r²SCAN+rVV10 run on Sr2Pt3AuBi4 [P-4m2] finished: V_zz(Sr) = -0.81 ×10²¹ V/m², Sr quadrupolar asymmetry parameter η_Q = 0.19, Sr quadrupolar coupling constant C_Q (absolute value) = 5.98 MHz, highest nuclear quadrupole resonance frequency of strontium = 0.994 MHz
r²SCAN run on CdPd2PtO6 [Cmmm] finished: V_zz(Cd) = -10.6 ×10²¹ V/m², Cd quadrupolar asymmetry parameter η_Q = 0.85
r²SCAN+U run on K4HgNp3O12 [Im-3m] finished: V_zz(K) = 0.45 ×10²¹ V/m², K quadrupolar asymmetry parameter η_Q = 0.00, K quadrupolar coupling constant C_Q (absolute value) = 0.653 MHz, highest nuclear quadrupole resonance frequency of potassium = 0.326 MHz, V_zz(Hg) = 0.00 ×10²¹ V/m²
r²SCAN+rVV10 run on C9H15GdO12 [Cc] finished: V_zz(Gd) = 5.38 ×10²¹ V/m², Gd quadrupolar asymmetry parameter η_Q = 0.33, Gd quadrupolar coupling constant C_Q (absolute value) = 165 MHz, highest nuclear quadrupole resonance frequency of gadolinium = 84.1 MHz
r²SCAN run on Sr3MgAu3 [C2/m] finished: V_zz(Mg) = -0.25 ×10²¹ V/m², Mg quadrupolar asymmetry parameter η_Q = 0.43, Mg quadrupolar coupling constant C_Q (absolute value) = 1.20 MHz, highest nuclear quadrupole resonance frequency of magnesium = 0.347 MHz
r²SCAN run on Cu2Nb8O21 [C2/m] finished: V_zz(Cu) = 4.59 ×10²¹ V/m², Cu quadrupolar asymmetry parameter η_Q = 0.71, Cu quadrupolar coupling constant C_Q (absolute value) = 24.4 MHz, highest nuclear quadrupole resonance frequency of copper = 13.2 MHz
r²SCAN+U run on CoGa2TeO8 [Cmmm] finished: V_zz(Co) = -8.85 ×10²¹ V/m², Co quadrupolar asymmetry parameter η_Q = 0.91, Co quadrupolar coupling constant C_Q (absolute value) = 89.8 MHz, highest nuclear quadrupole resonance frequency of cobalt = 17.5 MHz, V_zz(Ga) = 6.44 ×10²¹ V/m², Ga quadrupolar asymmetry parameter η_Q = 0.25
r²SCAN+U run on Ac2ScCrO6 [P21/c] finished: V_zz(Sc) = -0.50 ×10²¹ V/m², Sc quadrupolar asymmetry parameter η_Q = 0.74, Sc quadrupolar coupling constant C_Q (absolute value) = 2.67 MHz, highest nuclear quadrupole resonance frequency of scandium = 0.538 MHz, V_zz(Cr) = -0.25 ×10²¹ V/m², Cr quadrupolar asymmetry parameter η_Q = 0.11
r²SCAN run on Y2Ir3ZnSi4 [P-4m2] finished: V_zz(Y) = 4.47 ×10²¹ V/m², Y quadrupolar asymmetry parameter η_Q = 0.45, V_zz(Zn) = 0.91 ×10²¹ V/m², Zn quadrupolar asymmetry parameter η_Q = 0.00, Zn quadrupolar coupling constant C_Q (absolute value) = 2.70 MHz, highest nuclear quadrupole resonance frequency of zinc = 0.809 MHz
r²SCAN run on Ca4PtGa [C2/c] finished: V_zz(Ga) = 6.64 ×10²¹ V/m², Ga quadrupolar asymmetry parameter η_Q = 0.19, Ga quadrupolar coupling constant C_Q (absolute value) = 27.4 MHz, highest nuclear quadrupole resonance frequency of gallium = 13.8 MHz
r²SCAN+rVV10 run on La4SbAs3 [Pmmm] finished: V_zz(Sb) = -2.17 ×10²¹ V/m², Sb quadrupolar asymmetry parameter η_Q = 0.45, Sb quadrupolar coupling constant C_Q (absolute value) = 28.6 MHz, highest nuclear quadrupole resonance frequency of antimony = 8.25 MHz
r²SCAN+rVV10 run on CsAg2PS4 [I222] finished: V_zz(P) = -0.44 ×10²¹ V/m², P quadrupolar asymmetry parameter η_Q = 0.32, V_zz(S) = 18.2 ×10²¹ V/m², S quadrupolar asymmetry parameter η_Q = 0.58, S quadrupolar coupling constant C_Q (absolute value) = 30.6 MHz, highest nuclear quadrupole resonance frequency of sulfur = 16.2 MHz
r²SCAN+U run on CaMnTi(PO4)3 [Cc] finished: V_zz(Ca) = -5.19 ×10²¹ V/m², Ca quadrupolar asymmetry parameter η_Q = 0.23, Ca quadrupolar coupling constant C_Q (absolute value) = 5.12 MHz, highest nuclear quadrupole resonance frequency of calcium = 1.09 MHz, V_zz(Mn) = -6.89 ×10²¹ V/m², Mn quadrupolar asymmetry parameter η_Q = 0.58
r²SCAN+rVV10 run on K2MnSb2Se6 [C2/m] finished: V_zz(K) = -2.13 ×10²¹ V/m², K quadrupolar asymmetry parameter η_Q = 0.38, K quadrupolar coupling constant C_Q (absolute value) = 3.10 MHz, highest nuclear quadrupole resonance frequency of potassium = 1.59 MHz, V_zz(Mn) = 2.34 ×10²¹ V/m², Mn quadrupolar asymmetry parameter η_Q = 0.17
r²SCAN run on Ca3AuN [Pnma] finished: V_zz(N) = -0.05 ×10²¹ V/m², N quadrupolar asymmetry parameter η_Q = 0.84, N quadrupolar coupling constant C_Q (absolute value) = 0.024 MHz, highest nuclear quadrupole resonance frequency of nitrogen = 0.023 MHz
r²SCAN run on CaLaNi8C2 [P6/mmm] finished: V_zz(Ca) = 3.90 ×10²¹ V/m², Ca quadrupolar asymmetry parameter η_Q = 0.00, Ca quadrupolar coupling constant C_Q (absolute value) = 3.85 MHz, highest nuclear quadrupole resonance frequency of calcium = 0.824 MHz, V_zz(La) = 9.55 ×10²¹ V/m², La quadrupolar asymmetry parameter η_Q = 0.00